* AlN [P63mc], cleavage through a sheet of C on Al sites in the (10-10) plane, wurtzite structure, 1.62 C per nm² or 1 per 4 primitive cells of the plane, neutral cell, cut between atomic planes 1.79 Å apart, with Al and N outermost on both sides: PBEsol on rescaled r²SCAN geometries (remark: not checked against measurements; may depend on the slab's thickness) relaxed ΔW_sep per C atom (bulk-to-surface E_seg, negative if embrittling) -3.65 eV, relative change in relaxed W_sep vs. the pure crystal -20.1 %, relaxed work of separation W_sep (both surfaces combined) 3.75 J m-2